Computed values

reaction Ir(acac)(CO)2* + O* → Ir(acac)(CO)* + CO2* on Ir(100), acac: acetylacetonate by optB88-vdW//rev-vdW-DF2 (remark: the same calculation in rev-vdW-DF2 missed its lab check; only an estimate, as no saddle converged) → energy barrier measured from the isolated adsorbed reactants 1.17 eV
CH2CHCH2 + O → CH2CCH2 + OH reaction with all species adsorbed on Pt(111) by optB88-vdW//rev-vdW-DF2 (remark: the same calculation in rev-vdW-DF2 missed its lab check) → energy barrier measured from the isolated adsorbed reactants 1.65 eV
CH3NC(CH3)NC + O → CH2NC(CH3)NC + OH reaction with all species adsorbed on Co(0001) by r2SCAN+rVV10//rev-vdW-DF2 (remark: the same calculation in rev-vdW-DF2 missed its lab check) → energy barrier measured from the isolated adsorbed reactants 1.15 eV
reaction TaCp(NH)* + H* → Ta(NH)* + CpH* on N-terminated ε-TaN(10-11) by RPBE//rev-vdW-DF2 (remark: the saddle has no imaginary mode on a rigid slab; the surface itself rearranges; the saddle is only one stage's, and another may be higher; DFT didn't follow the whole path; the saddle is mainly another motion than the bond's breaking) → energy barrier measured from the isolated adsorbed reactants 3.82 eV
reaction Al(CH3)* + H* → Al* + CH4* on Al-terminated D023-ZrAl3(110) by r2SCAN+rVV10//rev-vdW-DF2 (remark: the same calculation in rev-vdW-DF2 missed its lab check) → energy barrier measured from the isolated adsorbed reactants 2.04 eV
reaction Ni(iPr-amd)* + H* → Ni* + HiPr-amd* on Ni/Si-terminated NiSi(010) (axes b < a < c), HiPr-amd: N,N'-diisopropylacetamidine, iPr-amd: N,N'-diisopropylacetamidinate by rev-vdW-DF2 (remark: this method missed its lab check) → energy barrier measured from the isolated adsorbed reactants 1.42 eV
CHCHCHCHCCH + O → CHCCHCHCCH + OH reaction with all species adsorbed on W(110) by rev-vdW-DF2 (remark: this method missed its lab check) → energy barrier measured from the isolated adsorbed reactants 1.71 eV
reaction Ru(dmpd)2* + O* → Ru(CH3C(CH2)CC(CH2)CH3)(dmpd)* + OH* on Ru(10-11), dmpd: 2,4-dimethylpentadienyl by r2SCAN+rVV10//rev-vdW-DF2 (remark: the same calculation in rev-vdW-DF2 missed its lab check) → energy barrier measured from the isolated adsorbed reactants 0.91 eV
H* + MoF5* → HF* + MoF4* on Si-terminated Mo5Si3(110) by optB88-vdW//rev-vdW-DF2 (remark: the same calculation in rev-vdW-DF2 missed its lab check; a much lower path may exist) → energy barrier measured from the isolated adsorbed reactants 2.34 eV
reaction Rh(hfac)(CO)2* + O* → Rh(hfac)(CO)* + CO2* on Rh(111) precovered with 7.6 O per nm², 1.57 nm² cell, hfac: hexafluoroacetylacetonate by RPBE//rev-vdW-DF2 (remark: the layer rearranges into a higher form than its reference, and a lower one may exist; the layer has a lower arrangement that the search missed; the search may have missed a lower arrangement of the layer; the barrier may be too low, as DFT didn't follow the whole path; DFT didn't follow the whole path) → energy barrier measured from the isolated adsorbed reactants 1.42 eV
the reaction TiCl4* + Si* → TiCl3* + SiCl* on Si/Ti-terminated Ti5Si3(0001) by RPBE//rev-vdW-DF2 (remark: the program warned about an electronic state; only an estimate, as no saddle converged) → energy barrier measured from the isolated adsorbed reactants 0.71 eV
the reaction Al(CH3)3* + MoO2I2* → Al(CH3)3I* + MoO2I* on Mo(111) by optB88-vdW//rev-vdW-DF2 (remark: the same calculation in rev-vdW-DF2 missed its lab check; a bond is so stretched that an adsorbate may be little more than its pieces; the barrier may be far too high, as the path may not begin at the reactant's lowest pose; only an estimate, as no saddle converged; further bonds break past the saddle) → energy barrier measured from the isolated adsorbed reactants 3.17 eV
reaction RhCl(CO)2* + Si* → Rh(CO)2* + SiCl* on Si-terminated MnP-type RhSi(011) (axes b < a < c) precovered with 12.6 Si per nm², 1.58 nm² cell by r2SCAN+rVV10//rev-vdW-DF2 (remark: the same calculation in rev-vdW-DF2 missed its lab check on clean surfaces' barriers; the surface itself rearranges; an adsorbed state may be short-lived; it may split as it lands; the search may have missed a lower arrangement of the layer) → energy barrier measured from the isolated adsorbed reactants 0.70 eV
conversion of Al(N(CH3)2)2* and RuCl4* into Al(N(CH3)2)2Cl* and RuCl3* on aluminum/ruthenium-terminated RuAl(110) by rev-vdW-DF2 (remark: this method missed its lab check) → energy barrier measured from the isolated adsorbed reactants 0.40 eV
the reaction Sc(Me-amd)Cp2* + H* → Sc(Me-amd)(Cp)* + CpH* on Sc/Si-terminated ScSi(010) (axes c < a < b), Me-amd: N,N'-dimethylacetamidinate by r2SCAN+rVV10//rev-vdW-DF2 (remark: the same calculation in rev-vdW-DF2 missed its lab check; an adsorbate's ring lies on the surface, and has nearly left its metal; the path may rise further; only an estimate, as no saddle converged) → energy barrier measured from the isolated adsorbed reactants 2.27 eV
reaction SiCl* + H* → HCl* + Si* on Si-terminated tetragonal WSi2(112) precovered with 14.5 O per nm², 1.24 nm² cell by optB88-vdW//rev-vdW-DF2 (remark: the same calculation in rev-vdW-DF2 missed its lab check on clean surfaces' barriers; the surface itself rearranges; the layer rearranges into a higher form than its reference, and a lower one may exist; the layer rearranges into a lower form than its reference; the layer has a lower arrangement that the search missed; the barrier may be too high, as the path starts above the reactants' lowest state; may include a further rebuilding of the surface) → energy barrier measured from the isolated adsorbed reactants 2.21 eV
MoO2Br2_ads + H_ads → MoO2Br_ads + HBr_ads on the Si-terminated tetragonal MoSi2(112) surface pre-covered by 7.3 hydrogen atoms per square nanometre, 1.24 nm² cell by r2SCAN+rVV10//rev-vdW-DF2 (remark: the same calculation in rev-vdW-DF2 missed its lab check on clean surfaces' barriers; the surface itself rearranges; the layer rearranges into a higher form than its reference, and a lower one may exist) → energy barrier measured from the isolated adsorbed reactants 1.56 eV
reaction Ru(Me-amd)2(CO)2* + H* → Ru(Me-amd)(CO)2* + HMe-amd* on Ru/Si-terminated CsCl-type RuSi(110), HMe-amd: N,N'-dimethylacetamidine, Me-amd: N,N'-dimethylacetamidinate by r2SCAN+rVV10//rev-vdW-DF2 (remark: the same calculation in rev-vdW-DF2 missed its lab check; the saddle is only one stage's, and another may be higher; the barrier may be far too high, as the path may not begin at the reactant's lowest pose; DFT didn't follow the whole path) → energy barrier measured from the isolated adsorbed reactants 0.82 eV
reaction ScI3* + Al* → ScI2* + AlI* on Al/Sc-terminated Al3Sc(111) precovered with 16.4 Al per nm², 1.16 nm² cell by r2SCAN+rVV10//rev-vdW-DF2 (remark: the same calculation in rev-vdW-DF2 missed its lab check on clean surfaces' barriers; the surface itself rearranges; the layer rearranges into a lower form than its reference; an adsorbed state may be short-lived; a lower minimum lies just before the saddle) → energy barrier measured from the isolated adsorbed reactants 0.54 eV
reaction Hf(NH)Br* + H* → Hf(NH)* + HBr* on the Hf/N-terminated HfN(100) surface by r2SCAN+rVV10//rev-vdW-DF2 (remark: the same calculation in rev-vdW-DF2 missed its lab check; freeing the products takes more than this barrier; probably too high; only an estimate, as no saddle converged; a reactant or product has no intact minimum) → energy barrier measured from the isolated adsorbed reactants 4.08 eV
reaction Cu(C2H5)* + H* → Cu* + C2H6* on Al/Cu-terminated θ-CuAl2(101) by r2SCAN+rVV10//rev-vdW-DF2 (remark: the same calculation in rev-vdW-DF2 missed its lab check) → energy barrier measured from the isolated adsorbed reactants 1.27 eV
reaction step from Al(CH3)2* and NiCl2* to Al(CH3)2Cl* and NiCl* on the Ni(111) facet by rev-vdW-DF2 (remark: this method missed its lab check; only an estimate, as no saddle converged) → energy barrier measured from the isolated adsorbed reactants 0.39 eV
reaction H2* + Cl* → HCl* + H* on Si-terminated C54-TiSi2(111) precovered with 10.3 Cl per nm², 1.36 nm² cell by RPBE//rev-vdW-DF2 (remark: the surface itself rearranges; the layer rearranges into a lower form than its reference; an adsorbed state may be short-lived; the layer has a lower arrangement that the search missed; the barrier may be far too high, as the path may not begin at the reactant's lowest pose; may include a further rebuilding of the surface; a lower path, on which other bonds change too, may exist) → energy barrier measured from the isolated adsorbed reactants 1.82 eV, Ea,rev (from separately adsorbed products) 1.95 eV
elementary step H2* + F* -> HF* + H* on the Si-terminated HfSi(210) surface (axes b < c < a) by rev-vdW-DF2 (remark: this method missed its lab check) → energy barrier measured from the isolated adsorbed reactants 1.62 eV
reaction H2O* + O* → 2 OH* on Al/Rh-terminated RhAl(110) precovered with 6.9 Al(CH3) per nm², 1.01 nm² cell by rev-vdW-DF2 (remark: this method missed its lab check on clean surfaces' barriers; an adsorbed state may be short-lived; the surface itself rearranges; the layer rearranges into a higher form than its reference, and a lower one may exist) → energy barrier measured from the isolated adsorbed reactants 0.63 eV
reaction MoCp2* + H* → Mo(Cp)* + CpH* on Mo/N-terminated β-Mo2N(001) by rev-vdW-DF2 (remark: this method missed its lab check; an adsorbate's ring lies on the surface, and has nearly left its metal; a lower path, on which other bonds change too, may exist; only an estimate, as no saddle converged) → energy barrier measured from the isolated adsorbed reactants 2.27 eV